{"compound": "(2H)_O in low-density a-InGaZnO4 (density 5.53 g/cm³)", "system": "mean across sites", "method": "HSE06 + transition-state theory with r2SCAN prefactors", "remark": "a learned potential made the glass; not checked against measurements", "log10 hop frequency per second over the lowest barrier taking two H bonded to metals to H2, charge 0, 100 °C": -4.8, "log10 hop frequency per second over the lowest barrier taking two H bonded to metals to H2, charge 0, 250 °C": 0.4, "log10 hop frequency per second over the lowest barrier taking two H bonded to metals to H2, charge 0, 400 °C": 3.3}